[r2SCAN meta-GGA] BeO3Rb4 (P-1): average Bader charge of Rb = 0.79 e, average Bader charge of Be = 1.72 e, average Bader charge of O = -1.63 e
[r2SCAN meta-GGA] AuHo3O6 (P-1): average Bader charge of Ho = 2.20 e, average Bader charge of Au = 1.12 e, average Bader charge of O = -1.29 e
[r2SCAN meta-GGA] Tl6CdF8 (R-3): average Bader charge of Tl = 0.81 e, average Bader charge of Cd = 1.47 e, average Bader charge of F = -0.79 e
[r2SCAN meta-GGA] CrRu2Sb (Fm-3m): average Bader charge of Ru = -0.64 e, average Bader charge of Cr = 0.90 e, average Bader charge of Sb = 0.37 e